First-principles data

- TiS [#109], (110) facet, 11.3-Å-thick slab: HSE06 electron affinity 2.77 eV
- ZrTiO4 [I41md], (110) surface, 9.4 Å film: r2SCAN+rVV10 electron affinity 4.34 eV
- AuBiO₂, slab model of the (001) surface, thickness ≈ 12 Å, indices referred to the ordered cell, Y substituted for the outermost Bi: PBEsol electron affinity 2.67 eV
- Ba₃SiO [#62], (001) facet, 14.8-Å-thick slab: r2SCAN+rVV10 electron affinity 1.50 eV
- YSI [#59], isolated sheet, 1L: HISS electron affinity 3.45 eV
- RbAgH₂Br₄ [#23], (010) facet, 4.0-Å-thick slab: r2SCAN electron affinity 2.18 eV
- ScInCrF₆ [#5], (100) facet, 5.8-Å-thick slab: r2SCAN+rVV10 electron affinity 2.51 eV
- In₆HgTe₄ [#2], (110) facet, 4.0-Å-thick slab: MS-PBEl electron affinity 4.00 eV